Formula  System  Functional  Remark  Result
Pca2₁ HfO2 with 3.12% Ti on the cation sites  stress-free cell, one SQS of composition Hf31TiO64, uniform +P to -P reversal, polar ↔ spacer layers  GGA-PBEsol  the same calculation in r2SCAN+rVV10 missed its lab check; real films switch at far lower fields  homogeneous-switching coercive field from the path's steepest slope, forward 15.3 MV/cm; homogeneous-switching coercive field from the path's steepest slope, backward 15.2 MV/cm
Si-terminated fluorite NiSi2(111) with 15.9 O atoms per nm², deposited at random and annealed  mean of 2 samples, cut with its top layer 0.78 Å above the next (Ni) layer, 151 Å² surface cell  PBEsol + Boltzmann transport  the same calculation in r2SCAN missed its lab check on pure metals  diffuse scattering fraction 1 - p (0 for specular scattering) 0.746; (ρ_film − ρ_0)·t/2 for a thick film with two identical surfaces 21.12 μΩ cm nm
low-density a-InGaZnO4 (ρ = 4.75 g/cm³)  O atom (bonded to 1 In, 1 Ga and 1 Zn at 1.81 to 2.13 Å), pristine structure from quench run 1  HSE06 on r2SCAN geometries  such values missed their lab check; a learned potential made the glass  C_Q(¹⁷O) 5.72 MHz
amorphous Al2O3 with 7.2 OH per nm²  reaction AlMe3 → AlMe2* + Me* (AlMe3 = trimethylaluminium) at a full inhibitor layer of (dimethylamino)trimethylsilane (bound by SiMe3(NMe2) + H* → SiC3H9* + C2H7N; 2.7 per nm²), 1.11 nm² cell  optB88-vdW//r2SCAN+rVV10  not checked against measurements; one patch of a glass that a learned potential made; the slab has a lower form  adsorbed-product state energy with respect to the isolated reactants 0.03 eV
non-crystalline In–Ga–Zn oxide with [In]:[Ga]:[Zn] = 5:1:3  O atom (neighbours Zn at 2.06 Å (which has 5 O), In at 2.09 Å (5 O), In at 2.12 Å (6 O), In at 2.46 Å (5 O)), non-defective cell, melt-quench realization 3, spectrum broadened by 1 eV, photon energies calibrated using the experimental ZnO peak  r2SCAN with half a core hole  such values missed their lab check; a learned potential made the glass  X-ray absorption onset E_onset at the O K edge (0.25 Mb criterion) 531.21 eV; normalized first moment of the O K-edge XAS spectrum over 528–548 eV 538.33 eV; location of the 1st of 2 maxima in the O K-edge absorption cross-section 533.1 eV; energy position of oxygen K-edge XANES peak 2 of 2 538.2 eV
gaseous GeN⁺  triplet, cation of: germanium mononitride  r2SCAN-D4//ωB97X-D3(BJ)  the singlet is spin-contaminated, so the true gap is probably about twice this  electronic energy of the singlet state with respect to the triplet state 0.38 eV
non-crystalline In–Ga–Zn oxide with [In]:[Ga]:[Zn] = 4:2:3  Zn atom (bonded to 4 O at 1.87 to 2.03 Å), pristine structure from quench run 2  LAK on r2SCAN geometries  such values missed their lab check; a learned potential made the glass  ⁶⁷Zn quadrupolar coupling constant C_Q 21.1 MHz
regular-density glassy SiO2 (structure created by bond switching)  reaction Si-O + HF → Si-F + H-O of one molecule with one Si-O bond, TS, one representative site with initial d(Si–O) = 1.62 Å and ∠Si–O–Si = 157°, attacked Si neighbors 4 O, leaving O neighbors 2 Si  r2SCAN+rVV10  the glass is a bond-switching model  net charge on the attacked Si by Bader partitioning 3.28 e; net Bader charge on the departing O -1.57 e; Bader charge on the F atom of the molecule -0.81 e; net Bader charge on the transferring H 0.69 e
P-doped silica glass (PSG, atomic P/Si = 1/8, Si32P4O74 supercell)  reaction P=O + HF → P(F)-OH of one molecule with one P=O bond, lowest located in a site search for this bond type  PBE0-D3(BJ) on r2SCAN+rVV10 geometries  the same calculation in r2SCAN+rVV10 missed its lab check on reaction energies; the glass is a bond-switching model  ΔE_r with respect to the isolated gas molecule and the empty glass host (exothermic if < 0) -0.34 eV
the aqueous cleavage of the Si-Si bond of Si(GeH3)2(OH)-SiH3 (a cluster model of SiGe) by HF2⁻  3 further explicit waters, etchant at 1 mol/L, an alternative to the lowest path found, associative path  ωB97M-V/C-PCM//B3LYP-D4  this method missed its lab check  activation free energy at 25 °C (largest rise from the reactants or any earlier minimum) 77.8 kJ/mol
free-standing (100) slab of antipolar orthorhombic (Pbca) HfO2 with 6 cation layers  1 oxygen per 26 Å² of each face exchanged for 2 chlorine apiece, indices for lattice parameters 10.0, 5.2 and 5.0 Å  PBEsol on r2SCAN+rVV10 geometries  not checked against measurements  specific surface energy (mean of both faces, relative to the crystal and free HCl and H2O at 0 K) 1.13 J/m2; excess energy over the bulk monoclinic (P21/c) polymorph and free HCl and H2O molecules at 0 K 350.6 meV per cation; bulk energy of the parent phase with respect to monoclinic P21/c bulk 42.3 meV per cation; reaction energy ΔE_r of the pristine film with HCl, releasing H2O, per O replaced by 2 Cl (negative if favourable) -1.348 eV; magnitude of the vacuum potential step across the slab 0.00 eV
interstitial O in non-crystalline Ga2O3  at a site where it rests at charge 0 as a peroxide ion, with O bonded to Ga at 1.93 Å, Ga at 1.95 Å, and O bonded to Ga at 1.93 Å, Fermi level at the conduction band minimum, against ½O2  DD-PBE0  a learned potential made the glass; not checked against measurements, and a related check on crystals missed; one site in one model  E_f (q = 0) 1.03 eV; E_f (q = -2) -2.50 eV